Calculated properties

compound & system & functional & remark & E_removal (neutral HfF to infinite separation, unrelaxed) [eV] \\
\hline
reconstructed bare m-HfO2 (001), with O swapped for 2 F at 0.9 nm⁻² & recoil ejection of HfF from the surface, outward-normal kick to the whole HfF group incl. shared ligands, 6 Hf-O and 1 F-Hf bonds to the surface, Hf 1.42 Å below the highest atom, 1.06 nm² cell, 0 K & RPBE on r²SCAN geometries & not checked against measurements & 20.46 \\